Computed values

Crystal; Space group; Method; Result
C12H11FO4S; P-1; r2SCAN+rVV10; "mean Bader basin volume (C) 9.5 Å³; mean Bader basin volume (H) 6.0 Å³; mean Bader basin volume (O) 16.2 Å³; mean Bader basin volume (S) 16.8 Å³; mean Bader basin volume (F) 16.3 Å³"
Hg2F5; P-1; r²SCAN; "mean Bader basin volume (Hg) 15.9 Å³; mean Bader basin volume (F) 13.2 Å³"